DFT-r2SCAN run on trigonal TlMnPaO₆ (space group No. 149) finished: valence-band separation E_v1 − E_v2 within the VBM spin channel = 0.04 eV
DFT-r2SCAN run on tetragonal Ca₄ScS₅ (space group No. 139) finished: DOS at E_F = 0.20 per eV per atom
DFT-r2SCAN run on orthorhombic Ti₂Nb₃B₆ (space group No. 65) (remark: metallic, and in good metals electrons carry most of the heat) finished: κ_e at room temperature (Wiedemann–Franz, PBEsol) = 65 W/(m·K), K/μ = 1.19, speed of sound (longitudinal) = 9.32 km/s, transverse acoustic velocity = 5.87 km/s, mean sound velocity v_m = 6.46 km/s, Debye temperature θ_D = 879 K, κ_min = 2.4 W/(m·K)
r²SCAN+rVV10 shifted to the HSE06 gap run on C5H7NO3 (space group Fdd2) finished: index of refraction along a at a wavelength of 589 nm = 1.76, n (E ∥ b, λ = 589 nm) = 1.75, refractive index n_c at 589 nm = 1.51
r²SCAN+rVV10 run on BaAuVTe3 (space group P21/m) finished: avg. Bader vol. (Ba) = 27.8 Å^3, avg. Bader vol. (Au) = 22.9 Å^3, avg. Bader vol. (V) = 13.0 Å^3, avg. Bader vol. (Te) = 37.9 Å^3
r²SCAN+rVV10 run on monoclinic Rb₂GdP₂S₇ (space group No. 5) finished: ΔH_f = -1.21 eV/atom
DFT-r2SCAN run on orthorhombic BaPd₃Al₅ (space group No. 63) finished: 450 nm reflectance = 43 %, 550 nm reflectance = 53 %, 633 nm reflectance = 67 %, 650 nm reflectance = 68 %
r²SCAN+U run on rhombohedral ScIn₂VO₆ (space group No. 146) finished: single-crystal elastic constant C11 = 311 GPa, single-crystal elastic constant C12 = 170 GPa, single-crystal elastic constant C13 = 126 GPa, single-crystal elastic constant C33 = 248 GPa, single-crystal elastic constant C44 = 44.1 GPa, single-crystal elastic constant C14 = 17.9 GPa